According to r2SCAN+rVV10, monoclinic GePO3F (P2_1/c) has an O 2p orbital occupancy per atom of 5.0, an occupied O 2p band center relative to the valence band maximum of -3.94 eV, a F 2p orbital occupancy per atom of 5.5 and an occupied F 2p band center relative to the valence band maximum of -5.92 eV. At the r2SCAN+U level, Na2Cu5Si4O14 (P-1) shows a Cu 3d orbital occupancy per atom of 9.2, an occupied Cu 3d band center relative to the valence band maximum of -3.26 eV, a Si 3p orbital occupancy per atom of 0.9, an occupied Si 3p band center relative to the valence band maximum of -4.49 eV, an O 2p orbital occupancy per atom of 5.2 and an occupied O 2p band center relative to the valence band maximum of -2.95 eV. According to r2SCAN+rVV10, monoclinic PtAlSe4 (P2/m) has a Pt 5d orbital occupancy per atom of 8.4, an occupied Pt 5d band center relative to the Fermi level of -3.97 eV, an Al 3p orbital occupancy per atom of 1.8, a Se 4p orbital occupancy per atom of 4.3 and an occupied Se 4p band center relative to the Fermi level of -3.03 eV. According to r2SCAN, rhombohedral Li6Ir2Ge (R-3m) has an Ir 5d orbital occupancy per atom of 8.4, an occupied Ir 5d band center relative to the Fermi level of -2.17 eV, a Ge 4s orbital occupancy per atom of 1.5, an occupied Ge 4s band center relative to the Fermi level of -8.69 eV, a Ge 4p orbital occupancy per atom of 3.5 and an occupied Ge 4p band center relative to the Fermi level of -2.77 eV.